First-principles data

Compound	Space group	Case	Method	Result
InS3Sc	P3m1, trigonal	-	r2SCAN+rVV10	shear modulus 19 GPa; Young's modulus 50 GPa
HLiS4Sc2	Pm, monoclinic	(10-1) face	r2SCAN meta-GGA	surface energy 0.50 J/m²
Cl12KNb2Y	P4/mcc, tetragonal	-	r2SCAN+rVV10	volume 25.9 Å³ per atom
GaITe	Pnma, orthorhombic	(010) face	r2SCAN+rVV10	ionization potential 5.98 eV
AlB4Mn4	Immm, orthorhombic	element: Al	r2SCAN meta-GGA	surface energy of the lowest termination of the easiest face 1.62 J/m²; work function of the lowest termination of the easiest face 4.03 eV; share of Al in the easiest face as seen from above 88 %
GdIn3O9Y2	P63cm, hexagonal	-	r2SCAN meta-GGA	density 6.45 g/cm³; energy above competing phases 3 meV/atom; cohesive energy 5.84 eV/atom
AsS23Ta8W4	Cm, monoclinic	(001) face, slab: large	r2SCAN meta-GGA	adsorption energy of H by r2SCAN -0.65 eV
Ag2Br2CuSe	Imm2, orthorhombic	(010) face	r2SCAN meta-GGA	work function 5.89 eV
AsInO3	Pnma, orthorhombic	(001) face	r2SCAN meta-GGA	ionization potential 6.30 eV
IrSiTa	Pnma, orthorhombic	-	r2SCAN meta-GGA	net moment 0.00 μB per atom
Ti12GeW2O32	Fmmm	-	r2SCAN+rVV10	net moment 0.00 μB per atom
AcLa7N14Zr6	R-3, rhombohedral	-	r2SCAN meta-GGA	volume 15.3 Å³ per atom
GeO5Te	P21/c, monoclinic	-	r2SCAN+rVV10	density-of-states mass of the electrons 0.28 mₑ; density-of-states mass of the holes 9.03 mₑ; electrons' least distance to the next band, among the states near their edge 1.49 eV; electron mass in the lightest direction 0.27 mₑ; electron mass in the heaviest direction 0.32 mₑ; distance from the electrons' edge to the other spin's 0.00 eV
Bi2Sr5Te2	P21, monoclinic	-	r2SCAN+rVV10	energy of formation -1.50 eV per atom
FeMnZr	Imma, orthorhombic	-	r2SCAN meta-GGA	density 7.29 g/cm³; energy above competing phases 53 meV/atom; cohesive energy 4.66 eV/atom; states at Fermi level 0.76 per eV per atom
CsSc8Te10	P-3, trigonal	-	r2SCAN meta-GGA	shear modulus 29 GPa; Young's modulus 73 GPa
Al2AsLiS2	I-4m2, tetragonal	-	r2SCAN+rVV10	bulk modulus 58 GPa
half-Heusler PtSnZr	-	-	r2SCAN+rVV10	density 10.47 g/cm³; energy above competing phases -252 meV/atom; cohesive energy 6.34 eV/atom
AgPbSc6	P-6m2, hexagonal	(20-21) face	r2SCAN meta-GGA	surface energy 1.14 J/m²
As4CdMgSn2	I-4, tetragonal	(110) face	r2SCAN+rVV10	surface energy 0.73 J/m²
Ca2GeS4Sr	P3m1, trigonal	-	r2SCAN meta-GGA	density 3.15 g/cm³; energy above competing phases 44 meV/atom; cohesive energy 4.61 eV/atom
Ge5Ru3Tm2	Ibam, orthorhombic	(211) face	r2SCAN meta-GGA	surface energy 1.44 J/m²
Ag3O6TaZn2	C2/m, monoclinic	-	r2SCAN meta-GGA	calculated band gap 1.63 eV
Ba2Sc4Os2SnGe	P4/nmm	-	r2SCAN meta-GGA	volume 25.0 Å³ per atom